Computed values

According to HSE, SrLaZnNbO6 (space group P1) (with the lattice vectors of BaLaZnNbO6) (remark: without LO-TO splitting) has a top zone-centre optical mode of 756 cm^-1.

According to GFN1-xTB (tight binding), Pb3SnSe3Te (space group R3m) ((0001) plane strained biaxially by -3%) (remark: without LO-TO splitting) has a top zone-centre optical mode of 206 cm^-1.

At the HSE level, In2AlPSb2 (space group Cm) (at 2 GPa) (remark: without LO-TO splitting) shows a top zone-centre optical mode of 428 cm^-1.

According to GGA-PBEsol, Cs2K2Cd4AsP3 (space group Cm) (pressure: 0.5 GPa) (remark: without LO-TO splitting) has a top zone-centre optical mode of 302 cm^-1.

At the PET-OMAD-S (machine-learned potential) level, HfNbMo2C4 (space group Pmm2) (remark: without LO-TO splitting) shows a top zone-centre optical mode of 667 cm^-1.

According to PBEsol+D3(BJ), Li4NI (space group P4/nmm) (remark: without LO-TO splitting) has a top zone-centre optical mode of 722 cm^-1.

According to PET-MAD-S 1.6 (machine-learned potential), BaGe3Si (space group I4mm) (remark: doubtful: it relaxed to a cell whose proportions differ from the given one's by over 8%; without LO-TO splitting) has a top zone-centre optical mode of 220 cm^-1.

According to PET-MAD-S 1.6 (machine-learned potential), Zn7S2Te5 (space group R3m) (remark: without LO-TO splitting) has a top zone-centre optical mode of 313 cm^-1.

According to vdW-DF3-opt2, B2 ruthenium aluminide (space group Pm-3m) ((110) plane strained biaxially by -1.5%) (remark: without LO-TO splitting) has a top zone-centre optical mode of 346 cm^-1.

According to SevenNet-0 (machine-learned potential), SrPt6B2 (space group P6/mmm) (remark: without LO-TO splitting) has a top zone-centre optical mode of 541 cm^-1.

According to SevenNet-0 (machine-learned potential), MgYScPt2 (space group I-4m2) (remark: without LO-TO splitting) has a top zone-centre optical mode of 289 cm^-1.

At the GGA-PBEsol level, Cs3KAuI2Cl (space group Pm) (remark: without LO-TO splitting) shows a top zone-centre optical mode of 114 cm^-1.

At the CHGNet 0.3.0 (machine-learned potential) level, Cu2GeS3 (space group Imm2) (+2.4% uniaxial strain along [001], other dimensions held) (remark: without LO-TO splitting) shows a top zone-centre optical mode of 271 cm^-1.

At the GGA-PBEsol level, Al2B3N5 (space group R3m) ((0001) plane strained biaxially by -2.25%) (remark: without LO-TO splitting) shows a top zone-centre optical mode of 1220 cm^-1.

According to HSE, GaAuBi2 (space group R3m) (remark: without LO-TO splitting) has a top zone-centre optical mode of 184 cm^-1.

At the GGA-PBEsol level, ordered Cs0.4Li0.6At (space group C2/m) (+3.6% biaxial strain in (100), no Poisson relaxation) (remark: without LO-TO splitting) shows a top zone-centre optical mode of 279 cm^-1.